Ni$_6$BSi$_2$ [P31m, trigonal] | vdW-DF3-opt2 | density of states within about 0.4 eV of the Fermi energy: 0.478 states/eV per atom
Mg$_2$TiSn [P4/mmm, tetragonal] | HSE06 | density of states within about 0.4 eV of the Fermi energy: 0.432 states/eV per atom
ScGeSe [P4/nmm, tetragonal] | r2SCAN (remark: doubtful) | density of states within about 0.4 eV of the Fermi energy: 0.330 states/eV per atom
tetragonal SrCuO$_2$, Se-on-Cu substitution, 1 out of 8 | HSE06 | density of states within about 0.4 eV of the Fermi energy: 0.170 states/eV per atom
W$_2$Ir$_5$Pt [Amm2, orthorhombic], Ag-on-Ir substitution (site 2 of 3), 1 out of 20 | OFR2 | density of states within about 0.4 eV of the Fermi energy: 0.697 states/eV per atom
Y$_5$ZrSb$_6$ [C2/m, monoclinic], neutral antisite Zr on the Y sublattice (site 2 of 3), 36-atom host supercell | HSE06 | density of states within about 0.4 eV of the Fermi energy: 0.277 states/eV per atom
Mg$_3$Sc$_6$O [R$\bar{3}$m, rhombohedral] | r2SCAN | density of states within about 0.4 eV of the Fermi energy: 1.228 states/eV per atom
Ta$_3$Ir$_5$ [Cmmm, orthorhombic] | r2SCAN | density of states within about 0.4 eV of the Fermi energy: 0.631 states/eV per atom
kotulskite (PdTe), Ru-on-Pd substitution, 1 out of 16 | vdW-DF-C09 | density of states within about 0.4 eV of the Fermi energy: 0.567 states/eV per atom
YTiPt$_6$ [P4/mmm, tetragonal] | PBEsol | density of states within about 0.4 eV of the Fermi energy: 0.460 states/eV per atom
ordered Hf$_{0.5}$Ti$_{1.5}$CSi [Pm, monoclinic], neutral Ti vacancy (site 3 of 3), 32-atom host supercell | PBEsol | density of states within about 0.4 eV of the Fermi energy: 0.430 states/eV per atom
Fe$_3$CoNi$_{12}$ [P4/mmm, tetragonal], Cu-on-Ni substitution (site 1 of 5), 8.33% Cu doping | PBEsol | density of states within about 0.4 eV of the Fermi energy: 1.040 states/eV per atom | spin polarization near the Fermi level: -67.04 % | total magnetic moment per cell: 17.1 μ_B | highest spin magnetic moment among all atomic sites: 2.848 μ_B
Ba$_2$GaBi$_5$ [I4mm, tetragonal], Al-on-Ga substitution, 1 out of 4 | optB88-vdW (remark: doubtful) | density of states within about 0.4 eV of the Fermi energy: 0.518 states/eV per atom
ordered Ta$_{0.5}$Nb$_{0.5}$W$_{0.5}$Mo$_{0.5}$ [Cmm2, orthorhombic] | PBEsol | density of states within about 0.4 eV of the Fermi energy: 0.684 states/eV per atom
HfW$_2$RuO$_8$ [Cmm2, orthorhombic] | r²SCAN-L | density of states within about 0.4 eV of the Fermi energy: 0.343 states/eV per atom
Fe$_3$PtPdNi$_7$ [Pmm2, orthorhombic], neutral antisite Pd on the Fe sublattice (next to 10 Ni and 2 Pt), 48-atom host supercell | PBEsol | density of states within about 0.4 eV of the Fermi energy: 0.900 states/eV per atom | spin polarization near the Fermi level: -52.73 % | total magnetic moment per cell: 52.99 μ_B | highest spin magnetic moment among all atomic sites: 3.021 μ_B
NiIn2Te4 [C2] | rMS-RPBEl | density of states within about 0.4 eV of the Fermi energy: 0.678 states/eV per atom
IrCoZn [I4mm, tetragonal] | PBEsol | density of states within about 0.4 eV of the Fermi energy: 1.023 states/eV per atom | spin polarization near the Fermi level: -8.58 % | highest spin magnetic moment among all atomic sites: 1.077 μ_B
FeAl$_5$ [I4/mcm, tetragonal], neutral Al vacancy (2-fold site), 24-atom host supercell | HSE06 | density of states within about 0.4 eV of the Fermi energy: 0.320 states/eV per atom | spin polarization near the Fermi level: -13.05 % | total magnetic moment per cell: 6.585 μ_B | highest spin magnetic moment among all atomic sites: 2.217 μ_B
Ta$_6$MoC$_7$ [C2/m, monoclinic] | r2SCAN | density of states within about 0.4 eV of the Fermi energy: 0.320 states/eV per atom
CoNi3Si4 [R3] | PBEsol | density of states within about 0.4 eV of the Fermi energy: 0.317 states/eV per atom
Mg$_2$Y$_2$AgAu$_3$ [I4mm, tetragonal] | r2SCAN | density of states within about 0.4 eV of the Fermi energy: 0.487 states/eV per atom | Voigt–Reuss–Hill shear modulus: 31.08 GPa | VRH-averaged elastic modulus E: 82.46 GPa | mixing enthalpy with respect to P4/mmm MgYAu$_2$ and P4/mmm MgYAg$_2$: -7.522 meV/atom | Poisson's ratio (Voigt–Reuss–Hill average): 0.327 | longitudinal sound velocity v$_l$ (polycrystalline): 3.596 km/s
TiSi$_2$ [P3$_2$12, trigonal], Cr-on-Si substitution, 1 out of 18 | r2SCAN | density of states within about 0.4 eV of the Fermi energy: 0.469 states/eV per atom
A15 V$_3$Si, Cr-on-vanadium substitution, 8.33% Cr doping | PBEsol (remark: doubtful: the cells may differ in a second way, such as a distortion that only some of them made, so their differences needn't come from the stated change) | density of states within about 0.4 eV of the Fermi energy: 1.188 states/eV per atom